ScPdNiGa [F-43m] / MACE-MPA-0 (machine-learned potential) / VRH shear modulus G: 26.39 GPa / Young's modulus (Voigt–Reuss–Hill average): 74.12 GPa / elastic constant C11: 145.1 GPa / elastic constant C12: 121.0 GPa / elastic constant C44: 44.27 GPa / VRH Poisson's ratio: 0.404